Calculated properties

With DFT-r2SCAN, we obtain for ordered In0.8Ga0.2Pb [No. 83] a bulk modulus of 43 GPa.
Calculations on Cu7Be6 [No. 139] with anisotropic Eliashberg theory in r²SCAN yield a superconducting temperature by anisotropic Eliashberg theory in r2SCAN, with any correction for spin-orbit coupling of 0.0 K.
Calculations on Cd2ZnI6 [P21/c] with DFT-r2SCAN yield an energy of formation of -0.72 eV/atom.
Calculations on CoNi3Be4 [No. 229] (spin-orbit: if heavy) with DFT-r2SCAN yield a phonon-limited resistivity at 300 K along the best direction in r2SCAN, with any correction for spin-orbit coupling of 3.67 μΩ cm, a ratio of the highest to the lowest resistivity by direction in r2SCAN, with any correction for spin-orbit coupling of 1.00, a phonon-limited resistivity at 77 K by Ziman's formula in r2SCAN, with any correction for spin-orbit coupling of 0.24 μΩ cm, a rise of the phonon-limited resistivity with temperature at 300 K in r2SCAN, with any correction for spin-orbit coupling of 0.456 % per K, a Drude lifetime of the electrons at 300 K in r2SCAN, with any correction for spin-orbit coupling of 50.0 fs and a plasma energy in r2SCAN, with any correction for spin-orbit coupling of 5.17 eV.
Calculations on Rb2ZnI4 [No. 11] with r²SCAN+rVV10 yield a density of 4.14 g/cm³, an energy above competing phases of 10 meV/atom and a cohesive energy of 2.58 eV/atom.
With DFT-r2SCAN, we obtain for FeZn3 [No. 166] a shear modulus of 57 GPa and a Young's modulus of 148 GPa.
Calculations on ZnGe2Se [No. 31] with G0W0 from r²SCAN (with r²SCAN's spin-orbit coupling added) yield a calculated least direct gap by G0W0 with spin-orbit coupling of 1.21 eV and a calculated excess of the least direct gap over the band gap by G0W0 with spin-orbit coupling of 0.00 eV.
Calculations on V5MoGe2 [No. 5] with DFT-r2SCAN yield a volume of 13.6 Å³/atom.